rev-vdW-DF2 predicts that stepped Mo(321) with one Mo atom at a depth of 0.7 Å replaced by F (F shifts off the site during geometry optimization) (remark: this method missed its lab check on pure metals; metastable, as the impurity lies lower away from the site) has a substitution energy (F taken from gaseous HF minus ½ H2, Mo returned to solid Mo) of 0.06 eV and a segregation energy (from the like site 4.0 Å deep, negative if this site is favored) of -3.60 eV.
rev-vdW-DF2 gives the reaction CHCCHCHCHCHO* + O* → CHCCHCCHCHO* + OH* on Ru(0001) (remark: not checked against measurements) a reaction energy (each species adsorbed separately) of 0.39 eV.
rev-vdW-DF2 predicts that an adlayer of MoCp on Si-terminated Mo3Si(110) (A = 2.03 nm²) (remark: not checked against measurements; lies above a mixture of thinner and denser layers in rev-vdW-DF2) has a mean formation energy per adsorbate (2.5 per nm², against Mo(s), CH4(g) and H2(g)) of 4.53 eV.
DFT-HSE06 gives C_N in 2H-aluminum nitride (μ_tot(q = 0) = 1 μB, μ_tot(q = -1) = 0 μB) (remark: this level is far from its measurements; such values missed their lab check) an emission width at 0 K (electron capture at charge 0) of 0.59 eV and an emission width at 0 K (hole capture at charge -1) of 0.53 eV.
ωB97M-V/C-PCM//B3LYP-D4 predicts that the SiF3-NH2 + H3PO4 reaction in water (Si–N bond breaking, silicon nitride cluster model) (3 additional explicit water molecules, 1 M etchant, associative mechanism) (remark: this method missed its lab check; another path, with a much lower barrier, may be taken instead; ωB97M-V's Si-N barriers are far below those from measured etch rates) has a Gibbs energy barrier at 25 °C (largest rise from the reactants or any minimum reached first) of 67.4 kJ/mol and a log10 of the Eyring rate per bond in s⁻¹ (25 °C, 1 mol/L of etchant) of 1.0.
HSE06-D3(BJ)//r2SCAN+rVV10 predicts that RuO4 adsorbed on a full inhibitor layer of methanesulfonic acid (bound by MeSO3H + OH* → CH3SO3* + H2O; 0.7 per nm²) on methylated a-SiO2 slab modeling SiOCH, bearing 2.8 Si-CH3 groups and 1.4 OH groups per nm² (supercell area of 1.45 nm²) (remark: not checked against measurements; one patch of a glass that a learned potential made; the slab may have a lower form) has a molecular adsorption energy (negative if bound) of -0.62 eV.
HSE06 on r2SCAN geometries gives an O atom (bonded to 3 In and 1 Zn; 3.93 Å from the defect) at interstitial H (charge -1; as H on metal; nearest metals Zn at 1.6 Å, Ga at 1.8 Å, Ga at 2.7 Å, In at 3.1 Å and Ga at 3.3 Å) in InGaZnO4 in the amorphous phase (remark: such values missed their lab check; a learned potential made the glass; usually not the lowest form at this charge) a quadrupole coupling C_Q of ¹⁷O of -3.11 MHz.
optB88-vdW//r2SCAN+rVV10 predicts that the reaction MoO2Cl2 → MoO2Cl2* (between the inhibitors) at a full inhibitor layer of 1-hexyne (bound by BuCCH → C6H9* + ½ H2; 5.6 per nm²), less one molecule per cell, on bare TiN(100) (1.78 nm² cell) (remark: not checked against measurements) has a reaction energy (from the separated reactants to the adsorbed products) of -4.19 eV.
r2SCAN-D4//ωB97X-D3(BJ) gives the gas-phase dissociative electron attachment e⁻ + AlH(NCO) → Al(NCO)⁻ + H (remark: not checked against measurements) a thermochemical threshold energy at 0 K of 1.41 eV.
r2SCAN+rVV10 predicts that the 180° domain wall on (010) in polar orthorhombic (Pca21) ZrO2 (tetragonal pattern unchanged, polar layers kept in register, +1% biaxial strain in the plane normal to the polar axis) (remark: not checked against measurements) has a wall energy of 287.8 mJ/m², a barrier for the whole wall to move one step (with oxygen staying in its cation tetrahedron) of 14.5 mJ/m², a field that removes the barrier for the whole wall to move at 0 K (with oxygen staying in its cation tetrahedron) of 1.3 MV/cm, a change in polarization across the wall (with oxygen staying in its cation tetrahedron) of 99.8 μC/cm² and an expansion across the wall of 9 pm.
RPBE//rev-vdW-DF2 gives the reaction SiI2CH2CHCH2* → SiICH2CHCH2* + I* on Ni/Si-terminated NiSi(010) (axes b < a < c) an activation barrier from the adsorbed reactant of 0.32 eV.
rev-vdW-DF2 gives an ordered monolayer of the phosphonic acid C4H11O3P (R-PO(OH)2 → RPO3H* + ½ H2, R = butyl) on pristine (110) facet of W (remark: this kind of calculation missed its lab check) a packing density with the lowest energy per molecule (out of 3.54, 4.04 and 4.72) of 4.72 molecules/nm².
ωB97M-V//r2SCAN+rVV10 gives SOCl2 on the Si(100)-(2×1):H surface, one H on every dimer atom (coverage 0.85 per nm², reacted: split into SOCl (on Si) and Cl (on Si), 1 S-Cl bond opened) (remark: not checked against measurements; other products may be lower) a reactive adsorption energy from the gas (negative if exothermic) of -2.38 eV.
RPBE on r2SCAN geometries predicts that tantalum on the scandium sublattice at an SISF on (111) in Al3Sc (scandium trialuminide) (Pm-3m) (one half-crystal displaced by 1/3[-1-12] relative to the other) (remark: not checked against measurements; the reference site may not be converged) has a segregation energy (on the site nearest the fault plane, negative if bound) of 0.026 eV and a segregation energy (on the lowest site near the fault, negative if bound) of -0.050 eV.
B2GP-PLYP-D3(BJ)//ωB97X-D3(BJ) predicts that the gas-phase ion-pair formation e⁻ + SbOBr3 → SbOBr2⁺ (rearranged) + Br⁻ + e⁻ (remark: not checked against measurements) has a thermochemical threshold energy at 0 K of 7.76 eV.
one-shot HSE06 on r2SCAN+rVV10 orbitals and geometries predicts that a free-standing (100) film of 8 cation layers cut from tetragonal (P42/nmc) HfO2 (indexed on a 3.6 × 3.6 × 5.2 Å cell, with 3 HF taken up on each face per 37 Å² cell) (remark: not checked against measurements) has an energy of the crystal that it was cut from relative to the bulk monoclinic (P21/c) phase of 155.5 meV per cation.